DFT results

Mg3Sc4Rh (P4/mmm)
functional: optB88-vdW
remark: doubtful
magnetic moment per atom: 0.0 μB per atom

spinel GeNi₂O₄, +2% equibiaxial strain in (001)
functional: DFT (r2SCAN)
magnetic moment per atom: 0.6 μB per atom

CoMnO₃ (R3)
functional: SOGGA
magnetic moment per atom: 0.4 μB per atom
experimental value: CoMnO3 (ilmenite, R-3): saturation moment per atom 0.14 μB (approximate, per formula unit)

Y2CrN (R-3m), -1.5% biaxial strain in the (0001) plane
functional: MS-B86bl
magnetic moment per atom: 0.8 μB per atom